Simulation summary

formula, symmetry, theory, magnetic moment [μB per atom]
Sr2CuO2Br, R-3m, r²SCAN+rVV10, 0.00
Cu26Pb, Fm-3m, GGA-PBEsol, 0.00
hexagonal rhenium diboride, -, r²SCAN+rVV10, 0.00
Os2B3, P63/mmc, r²SCAN+rVV10, 0.00
ScAu2Al, Fm-3m, r²SCAN, 0.00
SrAlSiH, P3m1, r²SCAN+rVV10, 0.00
LiIrIn2, Fm-3m, r²SCAN, 0.00
ZrIn3, I4/mmm, r²SCAN+rVV10, 0.00
Heusler Cu2HfAl, Fm-3m, r²SCAN+rVV10, 0.00
Si31Bi, I-43m, r²SCAN, 0.00
Sr2AuO2I, R-3m, r²SCAN+rVV10, 0.00
antiperovskite La3InO, Pm-3m, r²SCAN+rVV10, 0.00
Sr2CuO2Cl, R-3m, r²SCAN+rVV10, 0.00
ZrCu2Zn, Fm-3m, r²SCAN+rVV10, 0.00
Na7LiLu8S16, R-3m, HSE, 0.00
barium metatantalate (BaTa2O6), P-31m, r²SCAN, 0.00